crystal, symmetry, method, formation energy [eV per atom]
Cd4Be3Si3O12S, P-43n, r2SCAN, -2.4